Computed values

InGaZnO4 (amorphous, low density, 5.24 g/cm³), Ga atom (bonded to 4 O; 3.55 Å from the defect) at interstitial H (charge +1; as a hydroxyl; nearest metals Ga at 2.3 Å, Zn at 2.6 Å, In at 2.6 Å, Zn at 3.1 Å and Zn at 3.4 Å) / HSE06 on r²SCAN geometries (remark: such values missed their lab check; a learned potential made the glass) / ⁷¹Ga quadrupolar coupling constant C_Q 12.9 MHz